Simulation summary

Ru(PhEt)(chd) adsorbed on Ru(10-15) precovered with 5.9 O per nm², 1.69 nm² cell, PhEt: ethylbenzene, chd: 1,3-cyclohexadiene by r²SCAN+rVV10//rev-vdW-DF2 (remark: the same calculation in rev-vdW-DF2 missed its lab check on clean surfaces; a bond is so stretched that an adsorbate may be little more than its pieces; the layer rearranges into a higher form than its reference, and a lower one may exist; an adsorbate's ring lies on the surface, and has nearly left its metal; an adsorbed state may be short-lived; the search may have missed a lower arrangement of the layer) → ΔE$_{ads}$ relative to the clean surface (positive = weaker adsorption) 2.42 eV